Simulation summary

Crystal; Case; Method; Remark; Reactant adsorption energy (negative if bound) [eV]; Energy of the separated products relative to the separated reactants [eV]; Reaction energy ΔE, separated reactants → adsorbed products (before desorption) [eV]; Energy cost of desorbing the gaseous product from the surface [eV]
α-cristobalite SiO2(101) terminated by 4.9 non-geminal single silanol groups per nm²; "reaction O-Ni(dmap)* + H2O → O-Ni(OH)* + Hdmap (co-reactant's ligand exchange; following O-H* + Ni(dmap)2 → O-Ni(dmap)* + Hdmap; the grafted Ni is bonded to one O of the surface; dmap = 1-dimethylamino-2-propoxo), surface supercell of 1.63 nm²"; HSE06-D3(BJ)//r2SCAN+rVV10; "not checked against measurements; the reference surface isn't in its lowest form; the reference surface relaxed to a lower form"; -0.79; 1.19; -0.28; 1.47